* C dangling bond (backed by three Si, a C adatom over a second-layer C) near the interface of SiO2 on the polar faces of 4H-SiC, 0.4 Å into the a-SiO2 from interface 1, (0001) Si face of 4H-SiC in contact with SiO2: hybrid DFT (HSE06) (remark: one site in one model; this method missed its lab check) (+1/0) charge transition level above the VBM of 4H-SiC 2.48 eV